Calculated properties

pabstite (SnBaSi3O9), Ba interstitial migration, ion charge: 2, path: the easiest / r2SCAN on a learned potential's paths / barrier height for migration: 2.81 eV
RhSbS in P2$_{1}$3, (1 1 0)-oriented surface, outermost layer S, subsurface Rh, from the bulk band edges / r2SCAN / electron affinity (EA): 4.23 eV
Na2BaMg(PO4)2 in P-3, (10-10) surface, ending in O over NaPO, from the bulk band edges / HSE06 / ionization energy: 8.08 eV
c-Si, Ge–vacancy defect pair (Ge$_{Si}$–Va$_{Si}$) / HSE06 / binding energy of the complex (Ge$_{Si}^{0}$ + Va$_{Si}^{2+}$ -> (Ge$_{Si}$–Va$_{Si}$)$^{2+}$, energy released on pairing): 0.25 eV / binding energy of the complex (Ge$_{Si}^{0}$ + Va$_{Si}^{+}$ -> (Ge$_{Si}$–Va$_{Si}$)$^{+}$, energy released on pairing): 0.25 eV / binding energy of the complex (Ge$_{Si}^{0}$ + Va$_{Si}^{0}$ -> (Ge$_{Si}$–Va$_{Si}$)$^{0}$, energy released on pairing): 0.22 eV / binding energy of the complex (Ge$_{Si}^{0}$ + Va$_{Si}^{-}$ -> (Ge$_{Si}$–Va$_{Si}$)$^{-}$, energy released on pairing): 0.23 eV
Sc$_{2}$Ge$_{1.8}$Si$_{0.2}$O$_{7}$ in C2/m, random mixed crystal / r2SCAN / energy of mixing: 1.1 meV/atom / solid-solution interaction parameter W: 0.065 eV per shared site / theoretical density: 4.13 g/cm3 / relative volume of mixing ΔV$_{mix}$/V$_{Vegard}$: -0.1 %
4H-SiC in P6$_{3}$mc, Be–F defect pair (Be$_{Si}$–F$_{i}$) / r2SCAN (remark: Be_Si–F_i can rearrange into a lower defect) / metastable transition level ε(2-/3-) measured from the VBM: 2.06 eV
BaZn$_{2}$(AsO$_{4}$)$_{2}$ in P2$_{1}$/c, Zn-site Li, site 4e at 0.43 0.08 0.72, in the growth that favours it most / r2SCAN with HSE06 band edges (remark: further charges may be stable) / formation energy (E$_{F}$ = E$_{g}$/2): 0.80 eV
β-NaFeO2-type MgSiN$_{2}$, Si on the N site, site 4a at 0.11 0.16 0.42 / r2SCAN with HSE06 band edges (remark: further charges may be stable) / photoluminescence linewidth at 300 K for recombination of a valence-band hole with the defect in charge state -1: 0.54 eV